Simulation summary

## In4AlN5 (R3m)
HSE results
V/N: 14 Å3/atom

## NbTi3Ge2 (I4mm)
optB88-vdW results
V/N: 17 Å3/atom

## Pd3Au (I4/mmm), at 4 GPa
SevenNet-0 (machine-learned potential) results
V/N: 16 Å3/atom

## Sn4AsBr5 (C2/m)
GGA-PBEsol results
V/N: 33 Å3/atom

## Ag4SnSb (P4/mmm)
OFR2 results
V/N: 20 Å3/atom

## Co4Ge (I4/m)
GGA-PBEsol results
V/N: 11 Å3/atom

## CuAu2In (P4/mmm)
PET-OMAD-S (machine-learned potential) results
V/N: 17 Å3/atom

## Ta2V3 (Fmmm), at 4 GPa
rev-vdW-DF2 results
V/N: 15 Å3/atom